{"formula": "Al-doped polar orthorhombic HfO₂ (Pca2₁) with Al on 6.25% of cation sites, compensating vacancies on 1.56% of O sites, and the dopants filling adjacent cation planes normal to b in turn", "case": "no applied stress or strain, modeled with a Hf₃₀Al₂O₆₃ cell", "xc": "GGA-PBEsol", "remark": "not checked against measurements", "bulk modulus (Voigt–Reuss–Hill average) [GPa]": 195, "polycrystalline shear modulus in the Hill approximation [GPa]": 98}
{"formula": "polar Pca2₁ Hf₀.₅Zr₀.₅O₂ containing Sc on 12.5% of cation sites together with compensating O-site vacancies on 3.12% of O sites", "case": "σ = 0, single SQS configuration, Hf₁₄Zr₁₄Sc₄O₆₂", "xc": "GGA-PBEsol", "remark": "not checked against measurements", "bulk modulus (Voigt–Reuss–Hill average) [GPa]": 200, "polycrystalline shear modulus in the Hill approximation [GPa]": 83}
{"formula": "polar orthorhombic ZrO₂ with Sn substituting for 3.12% of the cations", "case": "σ = 0, single SQS configuration, Zr₃₁SnO₆₄", "xc": "GGA-PBEsol", "remark": "not checked against measurements", "bulk modulus (Voigt–Reuss–Hill average) [GPa]": 201, "polycrystalline shear modulus in the Hill approximation [GPa]": 102}
{"formula": "charge-compensated Mn-doped tetragonal HfO₂ (P42/nmc) with Mn on 6.25% of cation sites and vacancies on 3.12% of O sites", "case": "σ = 0, single SQS configuration, Hf₃₀Mn₂O₆₂", "xc": "r²SCAN+rVV10", "remark": "not checked against measurements; the tetragonal cell is distorted, and is tetragonal only on average", "bulk modulus (Voigt–Reuss–Hill average) [GPa]": 209, "polycrystalline shear modulus in the Hill approximation [GPa]": 77}
{"formula": "polar orthorhombic (Pca21) HfO2 with Cr on 6.25% of the cation sites and compensating vacancies on 1.56% of the O sites", "case": "stress-free, one quasi-random Hf30Cr2O63 cell", "xc": "r²SCAN+rVV10", "remark": "not checked against measurements", "bulk modulus (Voigt–Reuss–Hill average) [GPa]": 216, "polycrystalline shear modulus in the Hill approximation [GPa]": 111}
{"formula": "tetragonal (P42/nmc) HfO2 with Sr on 6.25% of the cation sites and compensating vacancies on 3.12% of the O sites, with the dopants filling adjacent cation planes in turn, normal to the polar phase's b axis", "case": "stress-free, Hf30Sr2O62 cell", "xc": "r²SCAN+rVV10", "remark": "not checked against measurements; the tetragonal cell is distorted, and is tetragonal only on average", "bulk modulus (Voigt–Reuss–Hill average) [GPa]": 222, "polycrystalline shear modulus in the Hill approximation [GPa]": 81}
{"formula": "Al,Gd-codoped polar orthorhombic (Pca2_1) Hf₀.₅Zr₀.₅O₂ with Al on 6.25% and Gd on 6.25% of the cation sites and compensating vacancies on 3.12% of the O sites", "case": "σ = 0, single SQS configuration, Hf₁₄Zr₁₄Al₂Gd₂O₆₂", "xc": "GGA-PBEsol", "remark": "not checked against measurements; uncertain, as one strain is very soft", "bulk modulus (Voigt–Reuss–Hill average) [GPa]": 195, "polycrystalline shear modulus in the Hill approximation [GPa]": 78}
{"formula": "tetragonal (P42/nmc) Hf0.5Zr0.5O2 with Nb on 12.5% of the cation sites and compensating vacancies on 3.12% of the cation sites", "case": "stress-free, one quasi-random Zr14Hf13Nb4O64 cell", "xc": "r²SCAN+rVV10", "remark": "not checked against measurements; the tetragonal cell is distorted, and is tetragonal only on average", "bulk modulus (Voigt–Reuss–Hill average) [GPa]": 190, "polycrystalline shear modulus in the Hill approximation [GPa]": 52}
{"formula": "Y/Ta co-substituted ZrO₂ (monoclinic, P21/c) with cation fractions of 3.12% and 3.12%, respectively", "case": "σ = 0, single SQS configuration, Zr₃₀YTaO₆₄", "xc": "r²SCAN+rVV10", "remark": "not checked against measurements", "bulk modulus (Voigt–Reuss–Hill average) [GPa]": 165, "polycrystalline shear modulus in the Hill approximation [GPa]": 93}
{"formula": "monoclinic (P21/c) ZrO2 with Sb on 6.25% of the cation sites and compensating vacancies on 1.56% of the O sites", "case": "stress-free, one quasi-random Zr30Sb2O63 cell", "xc": "r²SCAN+rVV10", "remark": "not checked against measurements", "bulk modulus (Voigt–Reuss–Hill average) [GPa]": 152, "polycrystalline shear modulus in the Hill approximation [GPa]": 86}
{"formula": "Al,Ga-codoped polar orthorhombic (Pca2_1) ZrO₂ with Al on 3.12% and Ga on 3.12% of the cation sites and compensating vacancies on 1.56% of the O sites", "case": "σ = 0, single SQS configuration, Zr₃₀AlGaO₆₃", "xc": "DFT-LDA", "remark": "not checked against measurements", "bulk modulus (Voigt–Reuss–Hill average) [GPa]": 206, "polycrystalline shear modulus in the Hill approximation [GPa]": 85}
{"formula": "monoclinic (P21/c) ZrO2 with Al on 12.5% of the cation sites and Mo on 6.25% of the cation sites", "case": "stress-free, one quasi-random Zr26Al4Mo2O64 cell", "xc": "r²SCAN+rVV10", "remark": "not checked against measurements; the monoclinic phase is strongly distorted", "bulk modulus (Voigt–Reuss–Hill average) [GPa]": 188, "polycrystalline shear modulus in the Hill approximation [GPa]": 78}
{"formula": "polar orthorhombic (Pca21) Hf0.5Zr0.5O2 with Ni on 6.25% of the cation sites and compensating vacancies on 3.12% of the O sites", "case": "stress-free, one quasi-random Hf15Zr15Ni2O62 cell", "xc": "r²SCAN+rVV10", "remark": "not checked against measurements", "bulk modulus (Voigt–Reuss–Hill average) [GPa]": 211, "polycrystalline shear modulus in the Hill approximation [GPa]": 98}
{"formula": "polar orthorhombic ZrO₂ with Si substituting for 6.25% of the cations", "case": "σ = 0, single SQS configuration, Zr₃₀Si₂O₆₄", "xc": "GGA-PBEsol", "remark": "not checked against measurements; uncertain, as one strain is very soft", "bulk modulus (Voigt–Reuss–Hill average) [GPa]": 184, "polycrystalline shear modulus in the Hill approximation [GPa]": 74}
{"formula": "polar orthorhombic (Pca21) ZrO2 with Lu on 3.12% of the cation sites and Ta on 3.12% of the cation sites", "case": "stress-free, one quasi-random Zr30LuTaO64 cell", "xc": "DFT-LDA", "remark": "not checked against measurements", "bulk modulus (Voigt–Reuss–Hill average) [GPa]": 223, "polycrystalline shear modulus in the Hill approximation [GPa]": 110}
{"formula": "Y-doped polar orthorhombic ZrO₂ (Pca2₁) with Y on 12.5% of cation sites, compensating vacancies on 3.12% of O sites, and the dopants filling adjacent cation planes normal to b in turn", "case": "no applied stress or strain, modeled with a Zr₂₈Y₄O₆₂ cell", "xc": "GGA-PBEsol", "remark": "not checked against measurements; the polar phase is strongly distorted", "bulk modulus (Voigt–Reuss–Hill average) [GPa]": 197, "polycrystalline shear modulus in the Hill approximation [GPa]": 83}
{"formula": "HfO₂ in the tetragonal P42/nmc structure with Nb replacing 12.5% of the cations and N replacing 6.25% of the anions", "case": "σ = 0, single SQS configuration, Hf₂₈Nb₄O₆₀N₄", "xc": "r²SCAN+rVV10", "remark": "not checked against measurements; the tetragonal cell is distorted, and is tetragonal only on average", "bulk modulus (Voigt–Reuss–Hill average) [GPa]": 179, "polycrystalline shear modulus in the Hill approximation [GPa]": 48}
{"formula": "tetragonal Hf₀.₅Zr₀.₅O₂ (P42/nmc) with cation sites 12.5% occupied by V and 3.12% vacant as charge compensation", "case": "σ = 0, single SQS configuration, Zr₁₄Hf₁₃V₄O₆₄", "xc": "r²SCAN+rVV10", "remark": "not checked against measurements; the tetragonal cell is distorted, and is tetragonal only on average", "bulk modulus (Voigt–Reuss–Hill average) [GPa]": 176, "polycrystalline shear modulus in the Hill approximation [GPa]": 50}
{"formula": "polar Pca2₁ HfO₂ containing Yb on 18.8% of cation sites together with compensating O-site vacancies on 4.69% of O sites", "case": "σ = 0, single SQS configuration, Hf₂₆Yb₆O₆₁", "xc": "r²SCAN", "remark": "not checked against measurements; the polar phase is strongly distorted; a more distorted form of the stress-free polar phase is lower", "bulk modulus (Voigt–Reuss–Hill average) [GPa]": 207, "polycrystalline shear modulus in the Hill approximation [GPa]": 88}
{"formula": "polar orthorhombic ZrO₂ (space group Pca2_1) with 12.5% of the cations replaced by Sc and 12.5% by Ta", "case": "σ = 0, single SQS configuration, Zr₂₄Sc₄Ta₄O₆₄", "xc": "DFT-LDA", "remark": "not checked against measurements", "bulk modulus (Voigt–Reuss–Hill average) [GPa]": 219, "polycrystalline shear modulus in the Hill approximation [GPa]": 109}
{"formula": "Lu/Ta co-substituted HfO₂ (monoclinic, P21/c) with cation fractions of 12.5% and 12.5%, respectively", "case": "σ = 0, single SQS configuration, Hf₂₄Lu₄Ta₄O₆₄", "xc": "r²SCAN+rVV10", "remark": "not checked against measurements", "bulk modulus (Voigt–Reuss–Hill average) [GPa]": 177, "polycrystalline shear modulus in the Hill approximation [GPa]": 100}
{"formula": "polar orthorhombic (Pca21) Hf0.5Zr0.5O2 with La on 6.25% of the cation sites and P on 6.25% of the cation sites", "case": "stress-free, one quasi-random Hf14Zr14La2P2O64 cell", "xc": "r²SCAN+rVV10", "remark": "not checked against measurements; the polar phase is strongly distorted; a more distorted form of the stress-free polar phase is lower; uncertain, as one strain is very soft", "bulk modulus (Voigt–Reuss–Hill average) [GPa]": 151, "polycrystalline shear modulus in the Hill approximation [GPa]": 57}
{"formula": "Y/F co-substituted polar orthorhombic ZrO₂, Y at 3.12% of the cation sublattice and F at 1.56% of the anion sublattice", "case": "σ = 0, single SQS configuration, Zr₃₁YO₆₃F", "xc": "HSE", "remark": "not checked against measurements", "bulk modulus (Voigt–Reuss–Hill average) [GPa]": 206, "polycrystalline shear modulus in the Hill approximation [GPa]": 107}
{"formula": "polar orthorhombic (Pca21) ZrO2 with Y on 12.5% of the cation sites and Ta on 12.5% of the cation sites", "case": "stress-free, one quasi-random Zr24Y4Ta4O64 cell", "xc": "DFT-LDA", "remark": "not checked against measurements", "bulk modulus (Voigt–Reuss–Hill average) [GPa]": 215, "polycrystalline shear modulus in the Hill approximation [GPa]": 105}